Calculated properties

DFT (LDA) run on Sn2VS6 (#164), ε_[11-20] = -2%, uniaxial finished: electronic density of states near the Fermi level (within about 0.2 eV) = 0.269 states/eV per atom, spin polarization near EF = 85.23 %, largest single-site spin moment (m_max) = 1.346 Bohr magnetons
DFT-PBE run on GaLuPAs (#25), +1.6% biaxial strain parallel to (010) finished: volume = 27 Å3/atom
DFT-PBE run on Ba2ZnMoO6 (Fm-3m), at 12 GPa finished: volume = 13 Å3/atom
DFT-PBEsol run on ZnMg2O3 (#71), -0.8% biaxial strain parallel to (010) finished: distance from zinc to the furthest atom in its first coordination sphere = 2.128 angstrom, lattice strain perpendicular to the (010) planes = 0.653 %
DFT-PBEsol run on TiCuO2 (#166), +1.5% biaxial strain parallel to (0001) finished: electronic density of states near the Fermi level (within about 0.2 eV) = 0.630 states/eV per atom, ⟨vF⟩ = 2.690 10⁵ m/s, strain energy = 3.543 meV per atom, average in-plane stress (σxx + σyy)/2 (tensile > 0) = 3.434 GPa
HSEsol run on Hf2TiS6, sheet finished: calculated Eg = 1.3 eV
DFT-PBEsol run on InAlO3 (Cm), +1.6% biaxial strain in the (010) plane finished: cell parameter a = 12.23 angstrom, b-axis length = 3.113 angstrom, c-axis length = 6.010 angstrom, D_calc = 5.541 g/cm^3, average nearest-neighbor distance ⟨dNN⟩ = 1.913 angstrom, minimum distance from Al to its nearest neighbors = 1.798 angstrom
DFT-PBEsol run on Pt3La3As4 (#220) finished: volume = 22 Å3/atom
MS2 run on SnTi2ZrS8, isolated sheet, both in-plane lattice constants changed by +1% finished: ionisation energy = 6.5 eV
PET-OMat-S (machine-learned potential) run on Sb6TeSe5 (#156) (remark: doubtful: it includes the strain energy of another functional's geometry) finished: formation enthalpy = -0.2 eV per atom
DFT-PBEsol run on HgZn3S4 (P-4m2) finished: cell parameter a = 3.857 angstrom, c-axis length = 11.08 angstrom, D_calc = 5.290 g/cm^3, average nearest-neighbor distance ⟨dNN⟩ = 2.350 angstrom, minimum distance from S to its nearest neighbors = 2.322 angstrom, distance from sulfur to the furthest atom in its first coordination sphere = 2.523 angstrom
DFT-PBEsol run on Sn2Si3 (#44) finished: volume = 25 Å3/atom